Simulation summary

formula; space group; system; method; remark; result
Y3Cu2; Cmmm; -; DFT (r2SCAN); -; density of states within about 0.2 eV of the Fermi energy 0.875 states/eV per atom
SrB4O7; Pmn21; H substituting for O (site 3 of 4), 1 in 28; DFT (PBEsol); doubtful: the cell isn't fully relaxed; "total spin moment per cell 1 μB; max. atomic spin moment ms 0.173 μB"
monoclinic AgAl7Pt5Ru2; Cm, No. 8; neutral missing Pt atom (VPt) (site 5 of 5), 45-atom cell, chemical potentials of the pure elements; r²SCAN+SOC; doubtful: it includes the strain energy of another functional's geometry; defect formation enthalpy ΔHf 2.9 eV
tetragonal ordered Na0.5Li0.5In0.5Ga0.5S2; I-4, No. 82; -; SevenNet-0 (machine-learned potential); -; bulk elastic modulus 35 GPa
tetragonal LiGaSe2 (lithium gallium diselenide); I-42d, No. 122; -; DFT (PBEsol); -; heat of formation -0.9 eV atom⁻¹
tetragonal NiPZr4; P4/mcc, No. 124; (101) facet, 6.1 Å slab; DFT (r2SCAN); -; WF 3.4 eV
monoclinic MgSe2; C2/m, No. 12; (100) facet, 9.2 Å slab; DFT (r2SCAN); doubtful; surface formation energy 0.3 J m-2
orthorhombic ordered PbSe0.6Te0.4; Immm, No. 71; (010) facet, 9.4 Å slab; DFT (r2SCAN); -; ionisation energy 4.6 eV